{"formula": "Fe4Co6Ni5Pd", "sg": "P1, no. 1", "xc": "PBEsol", "mean distance from Pd to its 12 nearest neighbours [Å]": 2.512}
{"formula": "MgSc2Si2", "sg": "P4/mbm", "xc": "PBEsol", "energy of formation [eV per atom]": -0.72}
{"formula": "Pd6AgGa2", "sg": "Fmmm, no. 69", "xc": "MACE-MPA-0 (machine-learned potential)", "elastic Debye temperature [K]": 258.2}
{"formula": "Pd2AgSn", "sg": "C2/m", "xc": "SevenNet-l3i5 (machine-learned potential)", "volume [Å³ per atom]": 17.3}
{"formula": "CaCl2", "sg": "P42/mnm", "case": "(101) surface, 13.9 Å film", "xc": "HSE06", "mean distance to the nearest neighbour [Å]": 2.703, "distance between the film's outermost nuclei [Å]": 12.46, "shortest distance between two atoms [Å]": 2.647}
{"formula": "NiCu5", "sg": "Amm2, no. 38", "xc": "HLE17", "density of states within about 0.4 eV of the Fermi level [states/eV per atom]": 0.348}
{"formula": "Ag2SiTe3", "sg": "Cmc21", "xc": "SevenNet-0 (machine-learned potential)", "bulk modulus [GPa]": 37}
{"formula": "BaRhPd2Ga4(11-20) surface", "sg": "R-3m, no. 166", "case": "8.5 Å film", "xc": "PBEsol", "work function [eV]": 3.86}